Calculated properties

C (Fd-3m), Al on C's site, charge 0, spin 1/2, about C3v symmetry, nucleus: C with 4 C at 1.50 to 1.56 Å, 1.5 Å from the atom with the most spin, mean of 3 alike
functional: HSE06
¹³C hyperfine A-tensor eigenvalue closest to zero: -4.69 MHz
intermediate-magnitude principal value of the ¹³C hyperfine tensor: -14.2 MHz
¹³C hyperfine principal value A$_{zz}$ (largest in magnitude): -15.4 MHz
core contribution to A$_{iso}$(¹³C): -1.87 MHz

4H-silicon carbide, complex of the silicon vacancy and a fluorine interstitial defect (V$_\text{Si}$–F$_\text{i}$), 4H polytype, charge -1, spin 1, on the hexagonal site of Si, about Cs symmetry, nucleus: C with 3 Si at 1.81 to 1.83 Å, with the most spin, mean of 3 alike
functional: HSE06
¹³C hyperfine A-tensor eigenvalue closest to zero: 31.1 MHz
intermediate-magnitude principal value of the ¹³C hyperfine tensor: 31.5 MHz
¹³C hyperfine principal value A$_{zz}$ (largest in magnitude): 104 MHz
core contribution to A$_{iso}$(¹³C): -27.7 MHz